First-principles data

At the r²SCAN, for its lowest face level, rock-salt TiC (space group Fm-3m) shows a surface energy γ of 1.78 J/m2 and an electron work function of 4.61 eV. In experiments on it, the work function is 3.35 eV (apparent (Richardson) work function, thermionic emission).
At the r²SCAN, for its lowest face level, TbNiGe (space group No. 62) shows a surface energy γ of 1.15 J/m2 and an electron work function of 2.96 eV.